Q: What does r2SCAN give for Y3Co2Ge4 in C2/m?
A: The number of 4d electrons per yttrium atom in filled states is 2.0, the mean energy of the filled yttrium 4d states measured from the Fermi level is -2.37 eV, the number of 3d electrons per cobalt atom in filled states is 7.9, the mean energy of the filled cobalt 3d states measured from the Fermi level is -1.64 eV, the number of 4s electrons per germanium atom in filled states is 1.3 and the mean energy of the filled germanium 4s states measured from the Fermi level is -8.92 eV.

Task: estimate the r2SCAN result for La2Cu2Si in Cmmm.
Answer: number of 3p electrons per silicon atom in filled states 3.0 and mean energy of the filled silicon 3p states measured from the Fermi level -1.83 eV

Task: estimate the r2SCAN+rVV10 result for CdC$_2$H$_3$PO$_3$·H$_2$O in Pmn2$_1$, #31.
Answer: number of 3p electrons per phosphorus atom in filled states 1.3, normalized first moment of the occupied P 3p projected density of states about the VBM -5.02 eV, number of 2p electrons per oxygen atom in filled states 5.1 and normalized first moment of the occupied O 2p projected density of states about the VBM -3.03 eV

Task: estimate the r2SCAN result for C7 Sc4 in P2$_1$/c, #14.
Answer: number of 3d electrons per scandium atom in filled states 1.6, mean energy of the filled scandium 3d states measured from the Fermi level -3.04 eV, number of 2p electrons per carbon atom in filled states 3.3 and mean energy of the filled carbon 2p states measured from the Fermi level -4.24 eV

Q: What does r2SCAN give for Ag1 Cu3 Pd3 in P6$_3$/m, #176?
A: The number of 4d electrons per palladium atom in filled states is 9.4, the mean energy of the filled palladium 4d states measured from the Fermi level is -2.52 eV, the number of 3d electrons per copper atom in filled states is 9.8, the mean energy of the filled copper 3d states measured from the Fermi level is -2.23 eV, the number of 4d electrons per silver atom in filled states is 9.8 and the mean energy of the filled silver 4d states measured from the Fermi level is -4.82 eV.

Task: estimate the r2SCAN+rVV10 result for C$_5$H$_4$Br$_{13}$Cu$_5$N in P$\bar{1}$, #2.
Answer: number of 2p electrons per nitrogen atom in filled states 3.1, normalized first moment of the occupied N 2p projected density of states about the VBM -7.52 eV, number of 1s electrons per hydrogen atom in filled states 0.6, normalized first moment of the occupied H 1s projected density of states about the VBM -7.19 eV, number of 3d electrons per copper atom in filled states 9.5 and normalized first moment of the occupied Cu 3d projected density of states about the VBM -2.39 eV

Q: What does r2SCAN give for Ba3 In1 Ir1 O9 Ru1 in P6$_3$mc, #186?
A: The number of 5p electrons per barium atom in filled states is 5.9, the normalized first moment of the occupied Ba 5p projected density of states about the VBM is -11.95 eV, the number of 5s electrons per indium atom in filled states is 0.5, the normalized first moment of the occupied In 5s projected density of states about the VBM is -7.27 eV, the number of 5p electrons per indium atom in filled states is 0.7 and the normalized first moment of the occupied In 5p projected density of states about the VBM is -5.03 eV.

Q: What does r2SCAN give for Ga1 Pd2 Te1 in P2$_1$/c, #14?
A: The number of 4d electrons per palladium atom in filled states is 9.2, the mean energy of the filled palladium 4d states measured from the Fermi level is -3.41 eV, the number of 4s electrons per gallium atom in filled states is 1.2, the mean energy of the filled gallium 4s states measured from the Fermi level is -6.73 eV, the number of 4p electrons per gallium atom in filled states is 2.0 and the mean energy of the filled gallium 4p states measured from the Fermi level is -3.79 eV.

Task: estimate the r2SCAN result for Ba1 In1 Pd2 in R$\bar{3}$m, #166.
Answer: number of 5p electrons per barium atom in filled states 6.0, mean energy of the filled barium 5p states measured from the Fermi level -13.84 eV, number of 4d electrons per palladium atom in filled states 9.5, mean energy of the filled palladium 4d states measured from the Fermi level -2.81 eV, number of 5s electrons per indium atom in filled states 1.4 and mean energy of the filled indium 5s states measured from the Fermi level -5.84 eV

Task: estimate the r2SCAN result for Ag1 Ba2 In4 Pt3 in P$\bar{4}$m2, #115.
Answer: number of 5s electrons per indium atom in filled states 1.4, mean energy of the filled indium 5s states measured from the Fermi level -5.57 eV, number of 5p electrons per indium atom in filled states 2.2 and mean energy of the filled indium 5p states measured from the Fermi level -2.77 eV

Q: What does r2SCAN give for CaFe3N3 in P21/m?
A: The number of 3d electrons per iron atom in filled states is 6.3, the normalized first moment of the occupied Fe 3d projected density of states about the VBM is -3.58 eV, the number of 2p electrons per nitrogen atom in filled states is 4.4 and the normalized first moment of the occupied N 2p projected density of states about the VBM is -4.36 eV.

Q: What does r2SCAN+U give for La1 O6 Ti2 Y1 in Pmc2$_1$, #26?
A: The number of 5d electrons per lanthanum atom in filled states is 1.2, the normalized first moment of the occupied La 5d projected density of states about the VBM is -5.28 eV, the number of 4f electrons per lanthanum atom in filled states is 0.2, the normalized first moment of the occupied La 4f projected density of states about the VBM is -4.14 eV, the number of 4d electrons per yttrium atom in filled states is 1.2 and the normalized first moment of the occupied Y 4d projected density of states about the VBM is -5.37 eV.

Q: What does r2SCAN+rVV10 give for CH$_3$NH$_3$SnBr$_3$ in Pm, #6?
A: The number of 5p electrons per tin atom in filled states is 1.3, the normalized first moment of the occupied Sn 5p projected density of states about the VBM is -4.37 eV, the number of 2p electrons per carbon atom in filled states is 3.1, the normalized first moment of the occupied C 2p projected density of states about the VBM is -7.19 eV, the number of 4p electrons per bromine atom in filled states is 5.5 and the normalized first moment of the occupied Br 4p projected density of states about the VBM is -3.52 eV.

Task: estimate the r2SCAN+rVV10 result for C6H20N2O9Pt in P-1.
Answer: number of 2p electrons per carbon atom in filled states 2.5, normalized first moment of the occupied C 2p projected density of states about the VBM -5.03 eV, number of 2p electrons per oxygen atom in filled states 4.9 and normalized first moment of the occupied O 2p projected density of states about the VBM -4.00 eV

Task: estimate the r2SCAN result for Ba1 In1 O5 Ta1 in C2/c, #15.
Answer: number of 5d electrons per tantalum atom in filled states 2.3, normalized first moment of the occupied Ta 5d projected density of states about the VBM -3.34 eV, number of 2p electrons per oxygen atom in filled states 5.0 and normalized first moment of the occupied O 2p projected density of states about the VBM -1.92 eV

Task: estimate the r2SCAN+rVV10 result for P1 S2 Se2 Y1 in P$\bar{1}$, #2.
Answer: number of 4d electrons per yttrium atom in filled states 1.7, number of 3p electrons per phosphorus atom in filled states 2.9, number of 4p electrons per selenium atom in filled states 4.5, normalized first moment of the occupied Se 4p projected density of states about the VBM -2.04 eV, number of 3p electrons per sulfur atom in filled states 4.5 and normalized first moment of the occupied S 3p projected density of states about the VBM -2.41 eV

Task: estimate the r2SCAN+rVV10 result for C$_{14}$H$_{10}$Cu$_2$N$_6$O in Pc, #7.
Answer: number of 2p electrons per nitrogen atom in filled states 3.4, normalized first moment of the occupied N 2p projected density of states about the VBM -5.58 eV, number of 1s electrons per hydrogen atom in filled states 0.6 and normalized first moment of the occupied H 1s projected density of states about the VBM -7.28 eV

Q: What does r2SCAN give for TaO(PO4) in P4/n?
A: The number of 5d electrons per tantalum atom in filled states is 2.4, the normalized first moment of the occupied Ta 5d projected density of states about the VBM is -3.84 eV, the number of 3p electrons per phosphorus atom in filled states is 1.0, the normalized first moment of the occupied P 3p projected density of states about the VBM is -5.61 eV, the number of 2p electrons per oxygen atom in filled states is 5.0 and the normalized first moment of the occupied O 2p projected density of states about the VBM is -2.86 eV.

Q: What does r2SCAN+rVV10 give for BaPaZnP3 in P21/m?
A: The number of 5p electrons per barium atom in filled states is 6.0, the normalized first moment of the occupied Ba 5p projected density of states about the VBM is -12.74 eV, the number of 6d electrons per protactinium atom in filled states is 3.0, the number of 5f electrons per protactinium atom in filled states is 1.6, the normalized first moment of the occupied Pa 5f projected density of states about the VBM is -0.76 eV and the number of 3d electrons per zinc atom in filled states is 10.

Q: What does r2SCAN give for Sn7 Zr10 in P$\bar{3}$1m, #162?
A: The number of 4d electrons per zirconium atom in filled states is 3.1, the mean energy of the filled zirconium 4d states measured from the Fermi level is -1.57 eV, the number of 5s electrons per tin atom in filled states is 1.3, the mean energy of the filled tin 5s states measured from the Fermi level is -7.74 eV, the number of 5p electrons per tin atom in filled states is 3.0 and the mean energy of the filled tin 5p states measured from the Fermi level is -2.54 eV.

Q: What does r2SCAN give for F6 K1 Na1 Pt1 in P312, #149?
A: The number of 3p electrons per potassium atom in filled states is 6.0, the normalized first moment of the occupied K 3p projected density of states about the VBM is -10.65 eV, the number of 5d electrons per platinum atom in filled states is 7.4, the normalized first moment of the occupied Pt 5d projected density of states about the VBM is -3.03 eV, the number of 2p electrons per fluorine atom in filled states is 5.6 and the normalized first moment of the occupied F 2p projected density of states about the VBM is -3.24 eV.

Task: estimate the r2SCAN+rVV10 result for Sb1 Se1 V1 in C2/m, #12.
Answer: number of 4p electrons per selenium atom in filled states 4.4 and mean energy of the filled selenium 4p states measured from the Fermi level -3.70 eV

Q: What does r2SCAN+rVV10 give for Bi4 Sn1 Sr1 in C2/m, #12?
A: The number of 5s electrons per tin atom in filled states is 1.7, the mean energy of the filled tin 5s states measured from the Fermi level is -6.65 eV, the number of 5p electrons per tin atom in filled states is 2.4, the number of 6s electrons per bismuth atom in filled states is 1.9, the mean energy of the filled bismuth 6s states measured from the Fermi level is -10.93 eV and the number of 6p electrons per bismuth atom in filled states is 3.4.

Q: What does r2SCAN+U+rVV10 give for Cl6 Rb2 Tl1 V1 in P2$_1$/m, #11?
A: The number of 4p electrons per rubidium atom in filled states is 6.0, the normalized first moment of the occupied Rb 4p projected density of states about the VBM is -9.51 eV, the number of 6s electrons per thallium atom in filled states is 1.9, the normalized first moment of the occupied Tl 6s projected density of states about the VBM is -3.41 eV, the number of 6p electrons per thallium atom in filled states is 0.8 and the number of 3d electrons per vanadium atom in filled states is 3.4.

Task: estimate the r2SCAN result for Ir5 Ti3 in Cmmm, #65.
Answer: number of 3d electrons per titanium atom in filled states 2.8, mean energy of the filled titanium 3d states measured from the Fermi level -3.01 eV, number of 5d electrons per iridium atom in filled states 7.9 and mean energy of the filled iridium 5d states measured from the Fermi level -3.52 eV

Task: estimate the r2SCAN+rVV10 result for Br5 Mg1 Na1 Tl2 in Cmc2$_1$, #36.
Answer: number of 6s electrons per thallium atom in filled states 1.9, normalized first moment of the occupied Tl 6s projected density of states about the VBM -3.57 eV, number of 6p electrons per thallium atom in filled states 0.8, number of 4p electrons per bromine atom in filled states 5.6 and normalized first moment of the occupied Br 4p projected density of states about the VBM -1.89 eV

Q: What does r2SCAN give for Ca2 Ga3 Ge1 Zn4 in P$\bar{4}$m2, #115?
A: The number of 4s electrons per germanium atom in filled states is 1.6, the mean energy of the filled germanium 4s states measured from the Fermi level is -8.45 eV, the number of 4p electrons per germanium atom in filled states is 3.4 and the mean energy of the filled germanium 4p states measured from the Fermi level is -3.32 eV.

Q: What does r2SCAN give for B1 Ga2 Pd6 in Fm$\bar{3}$m, #225?
A: The number of 2p electrons per boron atom in filled states is 2.2 and the mean energy of the filled boron 2p states measured from the Fermi level is -5.98 eV.

Q: What does r2SCAN+rVV10 give for C14H15N3OS2 in P-1?
A: The number of 2p electrons per carbon atom in filled states is 2.7, the normalized first moment of the occupied C 2p projected density of states about the VBM is -5.26 eV, the number of 1s electrons per hydrogen atom in filled states is 0.7, the normalized first moment of the occupied H 1s projected density of states about the VBM is -5.69 eV, the number of 2p electrons per oxygen atom in filled states is 4.6 and the normalized first moment of the occupied O 2p projected density of states about the VBM is -3.39 eV.

Q: What does r2SCAN+rVV10 give for Cr1 Hg1 O6 Pb2 in P$\bar{1}$, #2?
A: The number of 6s electrons per lead atom in filled states is 1.8, the normalized first moment of the occupied Pb 6s projected density of states about the VBM is -5.34 eV, the number of 6p electrons per lead atom in filled states is 0.9, the normalized first moment of the occupied Pb 6p projected density of states about the VBM is -2.87 eV, the number of 5d electrons per mercury atom in filled states is 9.7 and the normalized first moment of the occupied Hg 5d projected density of states about the VBM is -5.63 eV.

Q: What does r2SCAN give for F3 Ge1 in R$\bar{3}$, #148?
A: The number of 4s electrons per germanium atom in filled states is 1.2, the normalized first moment of the occupied Ge 4s projected density of states about the VBM is -4.76 eV, the number of 4p electrons per germanium atom in filled states is 0.7, the normalized first moment of the occupied Ge 4p projected density of states about the VBM is -5.07 eV, the number of 2p electrons per fluorine atom in filled states is 5.6 and the normalized first moment of the occupied F 2p projected density of states about the VBM is -3.54 eV.

Q: What does r2SCAN give for Cu1 P1 Sr1 in P6$_3$/mmc, #194?
A: The number of 3d electrons per copper atom in filled states is 9.8, the mean energy of the filled copper 3d states measured from the Fermi level is -3.51 eV, the number of 3p electrons per phosphorus atom in filled states is 4.7 and the mean energy of the filled phosphorus 3p states measured from the Fermi level is -3.32 eV.